Simulation summary

Ir(111), with a quarter layer of O in fcc hollows (2×2), C atom (bonded to 3 H and O) of intact adsorbed MeOH, coverage 0.98 per nm²
functional: PBEsol ΔSCF on r2SCAN+rVV10 geometries
remark: not checked against measurements
core-level C 1s binding-energy shift (relative to C bonded to 3 H and O in gaseous MeOH, after adding the adsorbate-free surface's work function): -0.81 eV

Ca-Si co-doped h-BN-like AlN (4.17% Ca, 4.17% Si of cation sites), constrained to be planar, cell and ions relaxed to zero stress, single Al44Ca2Si2N48 SQS cell
functional: r2SCAN+rVV10
remark: not checked against measurements
unit-cell dimension a: 3.311 Å
lattice constant c: 4.166 Å

O-site N dopant in low-density a-InGaZnO4 (4.75 g/cc), threefold O site in the pristine host with Ga at 1.81 Å and In at 2.05 and 2.21 Å, E_F = E_C, ½N2 and ½O2 as references
functional: HSE06 (relaxed in HSE06)
remark: a learned potential made the glass; not checked against measurements, and a related check on crystals missed; one site in one model; may include the glass's own relaxation
formation energy in charge state +1: 6.13 eV
formation energy in charge state 0: 4.50 eV
formation energy in charge state -1: 3.58 eV

gas-phase reaction SiHCl3 → SiHCl2 + Cl
functional: CCSD(T)//PBE0-D3(BJ)
bond dissociation enthalpy (BDE) at 298 K: 457.2 kJ mol⁻¹

substitutional Sb at the Pt site 4.0 Å below the Si-terminated PtSi(011) surface, axis convention b < a < c
functional: rev-vdW-DF2
remark: this method missed its lab check on pure metals; metastable, as a structure with a displaced host atom lies lower
substitution energy of Sb for Pt (Sb referenced to gas-phase SbH3 minus 3/2 H2, Pt to solid Pt): 2.67 eV

gaseous CaF, name: calcium monofluoride
functional: ωB97X-D3(BJ)
Hirshfeld charge of the calcium atom: 0.47 e
Hirshfeld charge of the fluorine atom: -0.47 e
Hirshfeld atomic spin population of calcium: 0.99
Hirshfeld atomic spin population of fluorine: 0.01

wurtzite GaN with As on 2.08% of the anion sites, stress-free, Ga48N47As cell
functional: r2SCAN+rVV10
ECN of Ga: 4.0
mean bond length at Ga sites: 1.951 Å
ECN of N: 4.0
mean bond length at N sites: 1.949 Å
ECN of As: 4.0
mean bond length at As sites: 2.256 Å

LiLaBi2 in P4/nmm, r2SCAN structure
functional: HSE06 + Boltzmann transport with a constant mean free path
remark: the same calculation in r2SCAN missed its lab check; without dispersion, so weakly bound layers or chains may lie too far apart; so anisotropic that a polycrystal's value can lie far from the mean
apparent carrier conc. n_Hall at 295 K (from magnitude of avg. R_H): 0.555 ×10²² cm⁻³
295 K Hall mobility per nm of MFP: 3.63 cm²/Vs

filled beta-Mn-type Mo3Ni2N, r2SCAN-optimized geometry
functional: HSE06 + Boltzmann transport with a constant mean free path
remark: not checked against measurements
relative resistivity change in a transverse magnetic field (orbital effect, averaged over three axes, B times mean free path of 100 T nm): 2.5 %
relative resistivity change in a transverse magnetic field (orbital effect, averaged over three axes, B times mean free path of 1000 T nm): 80 %
longitudinal orbital magnetoresistance Δρ/ρ at Bℓ = 100 T nm, averaged over three axes: 1.8 %
longitudinal orbital magnetoresistance Δρ/ρ at Bℓ = 1000 T nm, averaged over three axes: 31 %

Br substituting for one Al atom in the top layer of Al/Rh-terminated RhAl(110), bromine relaxes away from the ideal site
functional: rev-vdW-DF2
z(Br) − z(top atoms of clean surface): 1.42 Å
Br displacement from the ideal lattice site: 1.75 Å
d_min(Br–Al): 2.53 Å
d_min(Br–Rh): 2.71 Å
QTAIM charge of Br: -0.51 e
maximum host-atom displacement Δr_max: 0.13 Å

freestanding (11-20)-oriented film of wurtzite AlN (P63mc, 10 cation layers thick), 1 HCl adsorbed on each surface per 27 Å² cell
functional: r2SCAN+rVV10
remark: not checked against measurements; sensitive to the arrangement of H
magnitude of the vacuum potential step across the slab: 0.00 eV
ΔIP vs. bare film (bulk VBM reference, mean of both surfaces): 1.48 eV

H-covered 4H-SiC(0001), neutral Al atom on Si's site, 0.98 nm² cell
functional: RPBE//r2SCAN+rVV10
remark: r2SCAN+rVV10 missed its lab check
segregation energy from the fifth atomic layer to the top atomic layer (negative if favourable): 0.38 eV
segregation energy from the fifth to the third atomic layer (negative if favorable): 0.01 eV
segregation energy from the fifth atomic layer to the top atomic layer, with that site's H gone to the gas as ½ H2 (negative if favourable): -0.58 eV

5-layer stack of WSe2 in AbA BcB CbC BcB CbC stacking, stacking sequence read from the bottom up, capital letters denote anions
functional: r2SCAN+rVV10
remark: not checked against measurements
mean on-site electrostatic potential of layer 5 with respect to that of layer 4 (layers labeled from the bottom): -7.2 mV
2D electron density gained by layer 5 from layer 4 beneath it: 0.09 ×10¹² cm⁻²

polar orthorhombic (Pca21) HfO2 with Ti on 6.25% of the cation sites, (111) film at 0% biaxial strain, one quasi-random Hf30Ti2O64 cell, uniform polarization reversal with the polar and spacer layers swapping roles
functional: DFT (PBEsol)
remark: the same calculation in r2SCAN+rVV10 missed its lab check; real films switch at far lower fields
intrinsic E_c from the steepest slope of the path (forward): 11.6 MV/cm
E_c,int from the path's maximum slope, backward direction: 11.6 MV/cm

amorphous InGaO_x (In/Ga = 1/5), O atom (bonded to 3 Ga; 3.16 Å from the defect) at an O vacancy holding one H (charge -1; as H on metal; the missing O was bonded to 3 Ga; nearest metals Ga at 1.8 Å, Ga at 1.9 Å, Ga at 2.2 Å, Ga at 3.3 Å and Ga at 3.9 Å)
functional: HSE06 on r2SCAN geometries
remark: such values missed their lab check; a learned potential made the glass; metals trap two of the electrons, and in HSE06 such forms are almost never as stable as charge +1
electric quadrupole coupling constant C_Q of the O-17 nucleus: -4.71 MHz

gas-phase reaction SiH(CH3)3 → SiH(CH3)2 + CH3
functional: a collision-limit estimate on ωB97M(2)//PBE0-D3(BJ) with Lindemann falloff
remark: not checked against measurements
upper-limit log10 k (k in s⁻¹) at 300 °C with 100 Pa of N2 as bath gas: -16.4